First-principles data

1. 4H-Ge (P63/mmc), +2% biaxial strain in the (0001) plane, other dimensions held: Tersoff (force field) E_strained − E_unstrained 10.54 meV per atom, half-trace of the in-plane stress tensor (compression negative) 3.567 GPa
2. MgPbBi2 (P4/mmm, No. 123), under biaxial strain of +1.2% in the (001) plane: DFT-LDA (remark: doubtful) E_strained − E_unstrained 1.821 meV per atom
3. Ba6In5N (R-3c, No. 167), under biaxial strain of -1.2% in the (11-20) plane: DFT (PBE) E_strained − E_unstrained 1.632 meV per atom, half-trace of the in-plane stress tensor (compression negative) -0.533 GPa
4. indium niobate (Cmmm, No. 65), under biaxial strain of +2.4% in the (010) plane: DFT (PBE) E_strained − E_unstrained 22.59 meV per atom, half-trace of the in-plane stress tensor (compression negative) 11.01 GPa
5. NaSbTe2 (R-3m, No. 166), uniaxial strain ε = +2.4% along [0001]: PBE+D3(BJ) E_strained − E_unstrained 1.723 meV per atom, uniaxial stress (+ tensile, − compressive) 0.773 GPa
6. B20 CoSi (P213), -4.5% uniaxial strain along [110]: DFT (PBEsol) E_strained − E_unstrained 24.33 meV per atom
7. CdHgSSe (R3m), -1% uniaxial strain along [0001]: DFT (r2SCAN) E_strained − E_unstrained 0.551 meV per atom, uniaxial stress (+ tensile, − compressive) -0.604 GPa
8. stannite Cu2CdSnSe4 (I-42m), +1% biaxial strain in the (001) plane: DFT (PBEsol) E_strained − E_unstrained 0.664 meV per atom
9. CsLiH4SO5 (Cm, No. 8), under biaxial strain of +1.5% in the (001) plane: PET-OMat-S+D3(BJ) (machine-learned potential) E_strained − E_unstrained 0.823 meV per atom, half-trace of the in-plane stress tensor (compression negative) 0.669 GPa
10. Ca2TiSiO6 (P4/mmm, No. 123), uniaxial strain ε = -2.25% along [001]: DFT (PBE) E_strained − E_unstrained 4.935 meV per atom, uniaxial stress (+ tensile, − compressive) -6.613 GPa
11. Zn5S3Te2 (R3m), -3% uniaxial strain along [11-20], other dimensions held: PET-MAD-S 1.6 (machine-learned potential) E_strained − E_unstrained 7.301 meV per atom, uniaxial stress (+ tensile, − compressive) -3.404 GPa
12. MgZnO2 (P3m1, No. 156), under biaxial strain of +1% in the (0001) plane: PET-OMat-S (machine-learned potential) E_strained − E_unstrained 1.525 meV per atom, half-trace of the in-plane stress tensor (compression negative) 1.937 GPa